[r²SCAN+rVV10] LaGa2Al2 (space group I4/mmm): Vzz(Al) = -1.28 10²¹ V/m², EFG asymmetry parameter η at Al = 0.00, highest nuclear quadrupole resonance frequency of ²⁷Al = 1.36 MHz
[r²SCAN+rVV10] LaAlGe (lanthanum aluminum germanide) (space group I41md, tetragonal): Vzz(Al) = -0.84 10²¹ V/m², EFG asymmetry parameter η at Al = 0.39, highest nuclear quadrupole resonance frequency of ²⁷Al = 0.86 MHz
[r²SCAN+rVV10] AlIr2Si2 (space group P-3m1, trigonal): Vzz(Al) = 3.81 10²¹ V/m², EFG asymmetry parameter η at Al = 0.00, highest nuclear quadrupole resonance frequency of ²⁷Al = 4.05 MHz, ²⁷Al QCC = 13.51 MHz
[r²SCAN+rVV10] Al3Pd2La (space group P6/mmm, hexagonal): Vzz(Al) = -1.61 10²¹ V/m², EFG asymmetry parameter η at Al = 0.08, highest nuclear quadrupole resonance frequency of ²⁷Al = 1.71 MHz